First-principles data

cubic RhSi [P2_13], free-standing wire, 1.06 nm across and running along [100],, wire stoichiometry Rh16Si16, 32 atoms in the 1D unit cell / PBEsol + non-self-consistent spin-orbit coupling on rescaled r2SCAN geometries / density of states at the Fermi level 0.320 states/(eV atom)
a-In–Ga–Zn–O with cation ratio In:Ga:Zn = 2:1:2, O atom (bonded to 1 In and 2 Ga at 1.81 to 2.08 Å), quenched sample no. 3, free of defects / HSE06 on r2SCAN geometries (remark: such values missed their lab check; a learned potential made the glass) / quadrupole coupling C_Q of ¹⁷O 5.44 MHz
pair of neutral Cr and Tl atoms in vacuum, for the lowest-energy unrestricted determinant found / scalar-relativistic r2SCAN / expectation value of S² (1.3 Å apart) 15.76 / expectation value of S² (1.4 Å apart) 5.04 / expectation value of S² (1.5 Å apart) 4.88 / expectation value of S² (1.6 Å apart) 9.24 / expectation value of S² (1.8 Å apart) 9.27 / expectation value of S² (2 Å apart) 9.35
GaH2(AsH3) + H channel of gas-phase GaH3(AsH3) dissociation / ωB97M-V//ωB97X-D3(BJ) (remark: not checked against measurements) / bond dissociation energy at 0 K 3.45 eV
O-vacancy defect in a-In-Ga-Zn-O of metal composition In:Ga:Zn = 3:2:1 (atomic), mean over 4 sites with 2 In + 1 Ga + 1 Zn around the O site, Fermi level at the conduction band minimum, against ½O2 / HSE06 (remark: a learned potential made the glass; not checked against measurements; some of its traps are shallow in r2SCAN, and may ionise in a larger cell) / formation energy (charge 0) 3.92 eV
a-InGaZnO4 at a low density of 5.24 g/cm³, O atom (bonded to 3 In and 1 Zn at 2.07 to 2.25 Å), quenched sample no. 3, free of defects / HSE06 on r2SCAN geometries (remark: such values missed their lab check; a learned potential made the glass) / quadrupole coupling C_Q of ¹⁷O -3.18 MHz
atomic Cl adlayer on Si-terminated NbSi2(10-12), cell cross-section 1.53 nm^2 / optB88-vdW//rev-vdW-DF2 (remark: not checked against measurements) / mean formation energy per adsorbate (0.7 per nm², against Cl2(g)) -2.31 eV / mean formation energy per adsorbate (2.6 per nm², against Cl2(g)) -2.31 eV / mean formation energy per adsorbate (3.9 per nm², against Cl2(g)) -2.28 eV / mean formation energy per adsorbate (5.2 per nm², against Cl2(g)) -2.25 eV
cubic Al2La [Fd-3m], lanthanum-on-aluminum-site plus aluminum monovacancy pair / GGA-PBEsol (remark: not checked against measurements) / binding energy (positive if they attract) (Al vacancy and La on Al's site) 0.77 eV
a-In–Ga–Zn–O with cation ratio In:Ga:Zn = 1:2:1, O atom (bonded to 3 Zn at 1.89 to 1.94 Å), quenched sample no. 3, free of defects / LAK on r2SCAN geometries (remark: such values missed their lab check; a learned potential made the glass) / quadrupole coupling C_Q of ¹⁷O 3.10 MHz
the gas-phase reaction Ru(chd)(CO)2 + Si(OH)(OSiH3)3 → RuH(OSi(OSiH3)3)(chd)(CO)2, second reactant: a molecular model of a lone silanol; surface modeled: silica; chd: 1,3-cyclohexadiene / ωB97X-D3(BJ) / activation entropy at 298 K and 1 bar (from separated reactants, singlet path) -227.5 J/(mol K) / zero-point contribution to the activation enthalpy (from separated reactants, singlet path) -5.7 kJ/mol
gas-phase dissociative electron attachment e⁻ + ZrCp2Me → ZrCpMe⁻ + Cp / B2GP-PLYP-D3(BJ)//ωB97X-D3(BJ) (remark: not checked against measurements; a ground state's spin is unsure) / thermochemical threshold energy at 0 K 4.48 eV
alpha-AlF3 [R-3c], Be-for-Al substitution (Be_Al) / HSE06 (remark: a lower state may be missing; not checked against measurements) / emission width at 300 K (electron capture at charge 0) 1.12 eV